DFT results

When CH3 adsorbed on silicon-terminated NbSi2(10-12) after deposition of 9.8 at./nm² of silicon (in-plane cell area 1.53 nm²) is calculated with RPBE//rev-vdW-DF2 (remark: the same calculation in rev-vdW-DF2 missed its lab check on clean surfaces), the adsorbate binding energy (negative = attractive) is -2.26 eV and the ΔE_ads relative to the clean surface (positive = weaker adsorption) is -0.24 eV.
We ran r2SCAN+rVV10 on the reaction Si2Cl6 → SiCl3* + SiCl3* (dissociative adsorption; SiCl3 = trichlorosilyl) on rutile-TiO2(110), adsorbate-free (A = 1.15 nm² per surface cell) (remark: sensitive to the slab's thickness) and found that its d_Si-O (new bond, final state) is 1.62 Å and its d_Si-Ti (new bond, final state) is 2.69 Å.